Task: estimate the r2SCAN result for LuLiTe2(11-20) in R-3m (slab thickness = 10.5 Å).
Answer: electron affinity 3.58 eV

Q: What does r2SCAN give for RuFeSr2O6 in Fm-3m?
A: The density is 5.858 g/cm³, the mean distance to the nearest neighbour is 2.117 Å, the lattice constant a is 7.859 Å, the mean distance from Fe to its 6 nearest neighbours is 1.982 Å and the mean distance from Ru to its 6 nearest neighbours is 1.947 Å.

Q: What does PBEsol give for ordered LaGa0.8Al0.2 in P4/mmm?
A: The elastic constant C33 is 78.83 GPa, the elastic constant C44 is 45.06 GPa, the Poisson's ratio (Hill average) is 0.276, the longitudinal speed of sound in a polycrystal is 3.905 km/s, the transverse speed of sound in a polycrystal is 2.174 km/s and the elastic Debye temperature is 244.1 K.

Q: What does r²SCAN+SOC give for CoAsS(010) in Pmn2_1 (slab thickness = 18.1 Å)?
A: The work function is 4.65 eV.

Task: estimate the PBEsol result for a (001) film of Fe3Pt2 (about 9 Å thick ({100} on the underlying cubic axes), with Ru for the outermost Fe).
Answer: net moment 0.68 μB/atom

Task: estimate the LDA result for a neutral C antisite on the Ge site (C(Ge)) (site 2 of 3) in Ge3Si6C in Imm2 (simulation box of 50 atoms).
Answer: density of states within about 0.4 eV of the Fermi level 0.064 states/eV per atom

Q: What does r2SCAN give for Mg substituting for Ag in SrScAgTe3 in P21/m (1 in 4)?
A: The substitution energy is -0.49 eV.

Q: What does PET-OMat-S (machine-learned potential) give for GaNb(001) in I4_1/amd (slab thickness = 4.9 Å)?
A: The surface energy is 1.46 J/m2.